compound & space group & system & functional & electron work function [eV] & experimental value \\
\hline
intermetallic Ta2Co(100) slab & I4/mcm & non-spin-polarized & DFT-r2SCAN & 4.15 & - \\
ordered Ga0.25Al0.75(111) slab & Pm-3m & - & r²SCAN+rVV10 & 4.11 & - \\
sigma-phase Ta2Al(100) slab & - & - & DFT-r2SCAN & 4.49 & - \\
AlB2-type ScB2 & P6/mmm & (11-22) surface & DFT-r2SCAN & 3.67 & ScB2 (P6/mmm): work function = 2.9 eV (298 K) \\